First-principles data

crystal	symmetry	case	theory	result
CoGe2HfSi2	#160	-	PBEsol	resistivity times mean free path, ρλ (in the basal plane) 21.01 10⁻¹⁶ Ω m²; resistivity times mean free path, ρλ (along c) 15.96 10⁻¹⁶ Ω m²; Poisson's ratio (Hill average) 0.281; longitudinal speed of sound in a polycrystal 5.528 km/s; transverse speed of sound in a polycrystal 3.053 km/s; elastic Debye temperature 403.0 K
Cu2LiSr	#166	-	PBEsol	resistivity times mean free path, ρλ (in the basal plane) 14.80 10⁻¹⁶ Ω m²; resistivity times mean free path, ρλ (along c) 22.81 10⁻¹⁶ Ω m²; Poisson's ratio (Hill average) 0.273; longitudinal speed of sound in a polycrystal 3.879 km/s; transverse speed of sound in a polycrystal 2.168 km/s; elastic Debye temperature 262.4 K
AgPd	#156	-	PBEsol	resistivity times mean free path, ρλ (in the basal plane) 7.387 10⁻¹⁶ Ω m²; resistivity times mean free path, ρλ (along c) 16.76 10⁻¹⁶ Ω m²
Rh	#194	biaxial ε_∥ = -1%, (0001) plane	r²SCAN	resistivity times mean free path, ρλ (in the basal plane) 4.295 10⁻¹⁶ Ω m²; resistivity times mean free path, ρλ (along c) 3.332 10⁻¹⁶ Ω m²; energy relative to the unstrained cell 4.812 meV/atom; mean in-plane stress, positive in tension -6.095 GPa
Ge2NiTa	#123	-	PBEsol	resistivity times mean free path, ρλ (in the basal plane) 6.374 10⁻¹⁶ Ω m²; resistivity times mean free path, ρλ (along c) 17.90 10⁻¹⁶ Ω m²
BaLiCuSi	R3m	on the lattice of BaPdCuSi	r²SCAN	resistivity times mean free path, ρλ (in the basal plane) 19.05 10⁻¹⁶ Ω m²; resistivity times mean free path, ρλ (along c) 43.45 10⁻¹⁶ Ω m²
RuPdO2	R-3m	-	r²SCAN	resistivity times mean free path, ρλ (in the basal plane) 6.677 10⁻¹⁶ Ω m²
GaSc2Ti	#123	in the Sc2HfGa lattice	r²SCAN	resistivity times mean free path, ρλ (in the basal plane) 10.12 10⁻¹⁶ Ω m²; resistivity times mean free path, ρλ (along c) 25.86 10⁻¹⁶ Ω m²
Mo	-	uniaxial strain ε = +3% along [001]	LAK	resistivity times mean free path, ρλ (in the basal plane) 7.062 10⁻¹⁶ Ω m²; resistivity times mean free path, ρλ (along c) 7.090 10⁻¹⁶ Ω m²; energy relative to the unstrained cell 17.04 meV/atom; uniaxial stress, positive in tension 10.40 GPa
Cu2Ru3W	#123	-	PBEsol	resistivity times mean free path, ρλ (in the basal plane) 4.585 10⁻¹⁶ Ω m²; resistivity times mean free path, ρλ (along c) 10.59 10⁻¹⁶ Ω m²; Poisson's ratio (Hill average) 0.347; longitudinal speed of sound in a polycrystal 5.362 km/s; transverse speed of sound in a polycrystal 2.594 km/s; elastic Debye temperature 367.0 K
LuRu2Si2Y	#99	-	PBEsol	resistivity times mean free path, ρλ (in the basal plane) 15.95 10⁻¹⁶ Ω m²; resistivity times mean free path, ρλ (along c) 16.69 10⁻¹⁶ Ω m²; Poisson's ratio (Hill average) 0.272; longitudinal speed of sound in a polycrystal 5.079 km/s; transverse speed of sound in a polycrystal 2.842 km/s; elastic Debye temperature 357.3 K
Al3CuRh2	#123	-	PBEsol	resistivity times mean free path, ρλ (in the basal plane) 18.83 10⁻¹⁶ Ω m²; resistivity times mean free path, ρλ (along c) 12.75 10⁻¹⁶ Ω m²; Poisson's ratio (Hill average) 0.276; longitudinal speed of sound in a polycrystal 6.443 km/s; transverse speed of sound in a polycrystal 3.586 km/s; elastic Debye temperature 504.8 K
SSb2Sc3	#164	-	PBEsol	resistivity times mean free path, ρλ (in the basal plane) 18.59 10⁻¹⁶ Ω m²; resistivity times mean free path, ρλ (along c) 49.68 10⁻¹⁶ Ω m²; Poisson's ratio (Hill average) 0.262; longitudinal speed of sound in a polycrystal 5.221 km/s; transverse speed of sound in a polycrystal 2.963 km/s; elastic Debye temperature 351.3 K
PdRh	#166	-	rSCAN	resistivity times mean free path, ρλ (in the basal plane) 4.218 10⁻¹⁶ Ω m²; resistivity times mean free path, ρλ (along c) 4.197 10⁻¹⁶ Ω m²
PdTi2Zn	#139	-	r²SCAN	resistivity times mean free path, ρλ (in the basal plane) 5.686 10⁻¹⁶ Ω m²; resistivity times mean free path, ρλ (along c) 8.275 10⁻¹⁶ Ω m²
AuMgSr2	#160	-	r²SCAN	resistivity times mean free path, ρλ (in the basal plane) 18.14 10⁻¹⁶ Ω m²; resistivity times mean free path, ρλ (along c) 20.18 10⁻¹⁶ Ω m²
AgNbZr	#107	-	r²SCAN	resistivity times mean free path, ρλ (in the basal plane) 11.23 10⁻¹⁶ Ω m²; resistivity times mean free path, ρλ (along c) 13.10 10⁻¹⁶ Ω m²
Si2Sr	#194	-	PBEsol	resistivity times mean free path, ρλ (in the basal plane) 13.86 10⁻¹⁶ Ω m²; resistivity times mean free path, ρλ (along c) 26.58 10⁻¹⁶ Ω m²; energy relative to the I41/amd structure 39.22 meV/atom; Poisson's ratio (Hill average) 0.298; longitudinal speed of sound in a polycrystal 5.176 km/s; transverse speed of sound in a polycrystal 2.775 km/s
NbCu	P63/mmc	-	PBEsol	resistivity times mean free path, ρλ (in the basal plane) 22.26 10⁻¹⁶ Ω m²; resistivity times mean free path, ρλ (along c) 24.97 10⁻¹⁶ Ω m²
IrRh	#123	-	r2SCAN+rVV10	resistivity times mean free path, ρλ (in the basal plane) 3.628 10⁻¹⁶ Ω m²; resistivity times mean free path, ρλ (along c) 3.772 10⁻¹⁶ Ω m²
Al3Ni2Rh	#164	-	PBEsol	resistivity times mean free path, ρλ (in the basal plane) 8.309 10⁻¹⁶ Ω m²; resistivity times mean free path, ρλ (along c) 7.530 10⁻¹⁶ Ω m²; Poisson's ratio (Hill average) 0.365; longitudinal speed of sound in a polycrystal 6.152 km/s; transverse speed of sound in a polycrystal 2.833 km/s; elastic Debye temperature 411.6 K
RhPdZnGe	P4mm	-	r²SCAN	resistivity times mean free path, ρλ (in the basal plane) 10.55 10⁻¹⁶ Ω m²; resistivity times mean free path, ρλ (along c) 20.68 10⁻¹⁶ Ω m²
As2CaLaNi2	#164	-	PBEsol	resistivity times mean free path, ρλ (in the basal plane) 16.59 10⁻¹⁶ Ω m²; resistivity times mean free path, ρλ (along c) 806.8 10⁻¹⁶ Ω m²; Poisson's ratio (Hill average) 0.290; longitudinal speed of sound in a polycrystal 4.840 km/s; transverse speed of sound in a polycrystal 2.632 km/s; elastic Debye temperature 325.7 K
Cd2InPt	#123	-	r²SCAN	resistivity times mean free path, ρλ (in the basal plane) 10.18 10⁻¹⁶ Ω m²; resistivity times mean free path, ρλ (along c) 10.50 10⁻¹⁶ Ω m²
AlMo	#129	-	r²SCAN	resistivity times mean free path, ρλ (in the basal plane) 10.89 10⁻¹⁶ Ω m²; resistivity times mean free path, ρλ (along c) 21.21 10⁻¹⁶ Ω m²
Zr2MoMg	P4/mmm	-	r²SCAN	resistivity times mean free path, ρλ (in the basal plane) 11.46 10⁻¹⁶ Ω m²; resistivity times mean free path, ρλ (along c) 15.11 10⁻¹⁶ Ω m²
CuGa3Sc2	#156	-	PBEsol	resistivity times mean free path, ρλ (in the basal plane) 27.48 10⁻¹⁶ Ω m²; resistivity times mean free path, ρλ (along c) 73.60 10⁻¹⁶ Ω m²; Poisson's ratio (Hill average) 0.212; longitudinal speed of sound in a polycrystal 5.587 km/s; transverse speed of sound in a polycrystal 3.378 km/s; elastic Debye temperature 434.3 K
AlBaPdZn	#160	-	r²SCAN	resistivity times mean free path, ρλ (in the basal plane) 10.17 10⁻¹⁶ Ω m²; resistivity times mean free path, ρλ (along c) 45.96 10⁻¹⁶ Ω m²
IrNiTaZn	#119	-	PBEsol	resistivity times mean free path, ρλ (in the basal plane) 75.13 10⁻¹⁶ Ω m²; Poisson's ratio (Hill average) 0.364
CuGe2La2Pt	#187	-	PBEsol	resistivity times mean free path, ρλ (in the basal plane) 15.33 10⁻¹⁶ Ω m²; Poisson's ratio (Hill average) 0.326; longitudinal speed of sound in a polycrystal 4.056 km/s; transverse speed of sound in a polycrystal 2.062 km/s; elastic Debye temperature 245.8 K
MgYSn2	P4/mmm	-	r²SCAN	resistivity times mean free path, ρλ (in the basal plane) 10.16 10⁻¹⁶ Ω m²; resistivity times mean free path, ρλ (along c) 13.99 10⁻¹⁶ Ω m²
Ni2ZrGe2	I4/mmm	-	PBEsol	resistivity times mean free path, ρλ (in the basal plane) 12.39 10⁻¹⁶ Ω m²; resistivity times mean free path, ρλ (along c) 7.821 10⁻¹⁶ Ω m²; Poisson's ratio (Hill average) 0.332; longitudinal speed of sound in a polycrystal 5.527 km/s; transverse speed of sound in a polycrystal 2.774 km/s; elastic Debye temperature 380.5 K